pristine α-Al₂O₃(0001), surface O atom (bonded to Al, and to W of the adsorbate; 0.8 Å above the adsorbate-free surface's top heavy atom) beside intact adsorbed WOCl4, surface concentration Γ = 0.73 nm⁻² by HSE06 ΔSCF on r²SCAN+rVV10 geometries (remark: its lab check passed, but had no case like this; partly dissociated, with a bond stretched by over 18%; at best metastable, as a reacted form is lower; a bond of the surface opens; less sure, as electrons probably drifted into a level that the hole pulls down) => core-level O 1s binding energy (from the vacuum level of the adsorbate-free surface, calibrated to one measured line) 537.06 eV, core-level O 1s binding-energy shift (relative to the substrate's own line) 1.83 eV
α-cristobalite SiO₂(101) with 4.9 Q³ silanols/nm², surface O atom (bonded to Si, and to V of the adsorbate; 0.3 Å below the adsorbate-free surface's top heavy atom) beside the adsorbed product of the step O-VO(OiPr)2* + H → O-VO(OiPr)* + iPrOH (earlier: VO(OiPr)3 binds at O-H and loses OiPr as iPrOH), surface concentration Γ = 0.61 nm⁻² by PBEsol ΔSCF on r²SCAN+rVV10 geometries (remark: its lab check passed, but had no case like this; the product may have lower forms) => core-level O 1s binding energy (from the vacuum level of the adsorbate-free surface, calibrated to one measured line) 536.50 eV, core-level O 1s binding-energy shift (relative to the substrate's own line) -1.45 eV
hydroxylated m-HfO₂(001) at a bridging OH coverage of 7.6 nm⁻², surface O atom (bonded to 2 Hf, and to Ti of the adsorbate; 0.8 Å below the adsorbate-free surface's top heavy atom; one of 2 alike) beside the adsorbed product of the step O-H* + Ti(OiPr)4 → O-Ti(OiPr)3* + iPrOH, surface concentration Γ = 0.95 nm⁻² by PBEsol ΔSCF on r²SCAN+rVV10 geometries (remark: its lab check passed, but had no case like this; the product may have lower forms) => core-level O 1s binding energy (from the vacuum level of the adsorbate-free surface, calibrated to one measured line) 534.91 eV, core-level O 1s binding-energy shift (relative to the substrate's own line) -0.49 eV